Simulation summary

crystal & symmetry & case & functional & remark & result \\
\hline
RbAu2PSe4 & I222 & (010) surface, 12.0 Å film & HSE & - & surface formation energy 0.07 J m⁻² \\
tiemannite (HgSe) & - & Li(Hg), 6.25% Li & r²SCAN & - & calculated HOMO-LUMO gap 0.000 eV \\
Mg3CdZn2Te3S3 & Pm & - & r²SCAN & - & directionally averaged hole effective mass (harmonic mean) 0.468 m₀ \\
Ti3CrRu4 & P4/mmm & (110) face, 4.3 Å film & GGA-PBEsol & - & net magnetic moment μ 0.14 μB/atom \\
Li4Sr2AsPH2 & Amm2 & - & r²SCAN & - & heat of formation -0.87 eV per atom \\
BaPdSn3 & I4mm & (100) face, 7.3 Å film & r²SCAN & doubtful & work function 3.70 eV \\
La2Au6Al & P-3m1 & - & HSE12 & - & D(E) averaged from about 0.2 eV below to about 0.2 eV above EF 0.337 states/eV per atom \\
ordered Cd0.6Hg0.2Zn0.2S & R3m & (11-20) face, 6.1 Å film & HSE & - & calculated bandgap 2.53 eV \\